First-principles data

[PET-OMAD-S (machine-learned potential)] Ga1 In1 Sr1 Zn2 [Imm2]: bulk modulus K = 52 GPa
[GGA-PBEsol] H6 In1 Rb3 [Fm3̄m]: bulk modulus K = 20 GPa
[GGA-PBEsol] Al1 As1 S1 Zn1 [R3m]: bulk modulus K = 73 GPa
[GGA-PBEsol] Mo1 Ta1 W2 [Pm]: bulk modulus K = 284 GPa
[PET-OMat-S+D3(BJ) (machine-learned potential)] Li2Ba2PAs [P-6m2]: bulk modulus K = 41 GPa
[SevenNet-0 (machine-learned potential)] Ba2 Ga1 O4 [I4/mmm]: bulk modulus K = 91 GPa
[GGA-PBEsol] Mo4 Ti3 [R3m]: bulk modulus K = 198 GPa
[rVV10] SnTiMoS5Se [Cm]: bulk modulus K = 38 GPa
[GGA-PBEsol] Hg2 Mg1 Se3 [Cmc2₁]: bulk modulus K = 49 GPa
[GGA-PBEsol] ordered AlAs₀.₆Sb₀.₄ [Imm2]: bulk modulus K = 63 GPa
[PET-OMat-S+D3(BJ) (machine-learned potential)] Al2 Br6 Pb1 [R3]: bulk modulus K = 9 GPa
[GGA-PBEsol] Cd3 Hg1 Se1 Te5 Zn2 [Cm]: bulk modulus K = 45 GPa
[PET-MAD-S 1.6 (machine-learned potential)] Ag1 Mo5 Ru1 Ti1 [Pmm2]: bulk modulus K = 187 GPa
[DFT-LDA] Au1 Sb1 Sr2 [Fm3̄m]: bulk modulus K = 49 GPa
[GGA-PBEsol] CdHg2S2Se [R3m]: bulk modulus K = 57 GPa
[GGA-PBEsol] NiPt4Al5 [P4/mmm]: bulk modulus K = 194 GPa